First-principles data

According to transition-state theory on HSE06-D3(BJ)//r2SCAN+rVV10, the reaction C3H9Si* + H2O → C3H10OSi + H* at a full inhibitor layer of (dimethylamino)trimethylsilane (bound by SiMe3(NMe2) + H* → SiC3H9* + C2H7N; 0.7 per nm²) on methylated amorphous SiO2 with 2.8 Si-CH3/nm² and 1.4 OH/nm² (model of SiOCH) (1.45 nm² supercell, gas pressure 10 Pa) (remark: r2SCAN+rVV10 missed its lab check on layers' densities and losses; one patch of a glass that a learned potential made; the slab may have a lower form) has an Arrhenius activation energy referenced to the adsorbed state at 250 °C of 1.48 eV, a log10 of the rate constant from the adsorbed state in s⁻¹ at 250 °C of -4.5, a log10 of the reverse rate constant in s⁻¹ at 250 °C of -3.7, a k_B T² d ln k_des/dT for the gaseous product at 250 °C of 0.89 eV, a log10 of the desorption rate constant of the gaseous product in s⁻¹ at 250 °C of 9.0 and a log10 of the reactive sticking probability at 250 °C of -17.1.